Within HSE06 hybrid DFT, an iron substitutional on yttrium in cubic yttrium sesquioxide (#206) (charge 0, spin 5/2, on the Y site with 6 O at a mean 2.28 Å, about S6 symmetry, nucleus: Fe with 6 O at 2.12 to 2.13 Å, part of the defect and with the most spin) (remark: transition-metal guests' couplings missed their lab check; the orbital term is left out, and may be large) is found to have an isotropic ⁵⁷Fe hyperfine coupling constant A_iso of -21.1 MHz and an anisotropic ⁵⁷Fe hyperfine coupling constant b (A∥ = a + 2b) of -0.05 MHz.